Within LAK on r²SCAN geometries, an O atom (bonded to 1 In, 1 Ga and 1 Zn; 2.19 Å from the defect) at an O vacancy holding one H (charge -1; as H on metal; the missing O was bonded to 1 Ga and 3 Zn; nearest metals Ga at 1.7 Å, Zn at 1.8 Å, Zn at 2.1 Å, Ga at 3.7 Å and In at 3.7 Å) in low-density a-InGaZnO₄ model with ρ = 4.75 g·cm⁻³ (remark: such values missed their lab check; a learned potential made the glass; it may ionize in a larger cell; metals trap two of the electrons, and in HSE06 such forms are almost never as stable as charge +1) is found to have a quadrupole coupling C_Q of ¹⁷O of 4.43 MHz.